DFT-PBEsol run on TlAlTe2 (space group I4/mcm) finished: energy of formation = -0.41 eV/atom
GFN1-xTB (tight binding) run on tungsten diselenide, two-dimensional (2D) nanosheet, strained +3% along both in-plane axes finished: computed smallest direct gap = 1.614 eV
DFT (r2SCAN) run on CaF2-type nickel disilicide finished: density of states within about 0.2 eV of the Fermi level = 0.273 states/eV per atom, mean Fermi velocity = 6.667 10⁵ m/s
DFT-PBEsol run on Ta3SiC4 (space group No. 215), uniaxial strain ε = +1% along [001] finished: computed band gap = 0.00 eV
Stillinger-Weber (force field) run on Mo2SSe3, sheet, +2% uniaxial strain in its plane, at right angles to a shortest lattice vector, other dimensions held finished: energy relative to the unstrained cell = 3.953 meV/atom, uniaxial stress, positive in tension = 2.027 N/m
DFT-PBE run on hafnium aluminum carbide (Hf3Al3C5) (space group No. 194) finished: lattice constant a = 3.328 Å, lattice constant c = 27.49 Å, density = 8.521 g/cm³, mean distance to the nearest neighbour = 2.134 Å, shortest distance from C to its first shell of neighbours = 1.922 Å, longest distance from C to its first shell of neighbours = 2.354 Å
DFT-PBE run on 1T-titanium ditelluride (space group No. 164) finished: density = 6.048 g/cm³, mean distance to the nearest neighbour = 2.777 Å, lattice constant a = 3.764 Å, mean distance from the Ti site to its 6 nearest neighbours = 2.777 Å; vs measured: density = 6.24 g/cm³, a = 3.764 Å (CdI2 type, X-ray diffraction)
BLYP run on copper bismuth antimonide (Cu2BiSb) (space group No. 187) finished: energy of formation = 0.20 eV/atom